Simulation summary

| Crystal | Case | Functional | Remark | Lower end of the estimated range of log10 of the TiN(100) versus SiO<sub>2</sub> uptake-rate ratio at 150 °C | log10 of the TiN(100)/SiO<sub>2</sub> uptake rate ratio, upper limit, at 150 °C |
|---|---|---|---|---|---|
| clean TiN(100) vs. a-SiO<sub>2</sub> with 4.1 OH/nm² | initial uptake of Mo(C6H6)2 after the inhibitor acetic acid (100 Pa; a layer with a one-molecule gap in each cell wherever it stays), partial pressure of the precursor: 10 Pa | transition-state theory on optB88-vdW//r2SCAN+rVV10 (no better than guessing on published processes) | r2SCAN+rVV10 missed its lab check on sticking probabilities; first steps on ideal surfaces, not a film's selectivity; one patch of a glass that a learned potential made; the limits are for a further step that takes 1 s or no time; the slab has a lower form; this approach missed its lab check on selectivity; uptake on SiO2 is rough; uptake on TiN(100) is rough | -17.0 | 14.5 |